inverse spinel Fe$_2$TiO$_4$ in No. 74 by vdW-DF3-opt2 -> lattice constant a 5.808 Å, b-axis length 5.987 Å, length of lattice vector c 8.482 Å
MnGeP$_2$ chalcopyrite by RPBE -> lattice constant a 5.616 Å, length of lattice vector c 10.723 Å